First-principles data

We ran RPBE on a regular Ga-O bond near the interface of Al2O3 on GaN(0001) (0.1 Å into the amorphous Al2O3 from interface 1, the Ga face, (0001), of GaN against Al2O3, total charge 0, reaction: among the atoms of Ga-O + HF, a step that breaks Ga-O, Al-F, O-H and Al-F and forms Ga-F, O-H, O-Al and O-Al) (remark: one path at one site in one model; not checked against measurements) and found that its energy change from the isolated neutral site and gaseous HF to the initial state is -0.12 eV and its energy of the final state with respect to the neutral site plus free HF is 1.30 eV.